Computed values

compound & space group & system & theory & remark & result \\
\hline
C15 HfW2 & Fd-3m & - & HISS & - & calculated electronic band gap 0.00 eV \\
Zn5SeTe4 & I-4 & - & DFT (PBEsol) & - & hole effective mass m_h* harmonically averaged over directions 0.189 m_e; optical transition energy (median) 4.418 eV \\
tetragonal HfZrIr2Co2In2 & P-4m2 & - & PBEsol+SOC & - & total magnetic moment per atom 0.25 μ_B/atom \\
tetragonal YGe2TaO8 & I-4m2 & - & DFT (PBEsol) & doubtful & m_e* 0.45 m_e \\
orthorhombic calcium cobalt copper oxide (Ca2CoCuO4) & Immm & ordered Immm structure with 100% unlike-atom pairs & r2SCAN+rVV10 & - & N(E) within ~0.4 eV of E_F 0.281 states/eV per atom; spin polarisation near the Fermi level -94.14 %; highest spin moment of any atom 2.364 Bohr magnetons \\
rhombohedral RbBrF2 & R-3m & constrained to the CsBrF2 lattice & r2SCAN meta-GGA & - & K_0 6 GPa \\
tetragonal lanthanum chromium ruthenium phosphide (La2CrRu3P4) & P-4m2 & - & r2SCAN+SOC & - & total magnetic moment per atom 0.30 μ_B/atom \\
orthorhombic molybdenum copper boride (MoCu2B4) & Immm & uniaxial strain ∥ [010]: +0.75% & DFT (PBEsol) & - & N(E) within ~0.2 eV of E_F 0.561 states/eV per atom; strain energy per atom 0.323 meV atom⁻¹; uniaxial normal stress (compression negative) 1.733 GPa \\
C52H46O4 & P-1 & - & non-SCC DFTB+LJ (tight binding) & - & calculated lowest direct bandgap 2.240 eV \\
hexagonal intermetallic Lu3RuGa2Zn3 & P-62m & - & DFT (PBEsol) & - & ΔE_f -0.42 eV/atom \\
Co5Al4Pb & P4/mmm & - & DFT-LDA & - & atomic volume 12.0 Å³ per atom \\
cubic intermetallic TiNbCo6 & Fm-3m & - & PET-OMat-S (machine-learned potential) & - & lowest zone-center optical phonon frequency (negative if imaginary) 114.7 cm-1 \\
CsVF6 & F-43m & - & r2SCAN meta-GGA & - & average distance from each atom to its closest neighbor 1.964 angstrom; mean radius of the first coordination shell around the fluorine site 1.789 angstrom \\
monoclinic Zn2In2As2SeS & Pm & - & HSE06 hybrid DFT & - & calculated electronic band gap 0.97 eV \\
tetragonal CdNiOS & P4/nmm & - & MS2 & - & reflectivity at 589 nm 35.17 %; real part of the complex refractive index at 589 nm 2.489; Im(ñ) at 589 nm 1.785; real part of the complex refractive index at 193 nm 1.906; Im(ñ) at 193 nm 1.195 \\
chalcopyrite CuGaTe2 & - & uniaxial strain ∥ [110]: +0.5% & PET-OMat-S (machine-learned potential) & - & atomic volume 28.3 Å³ per atom \\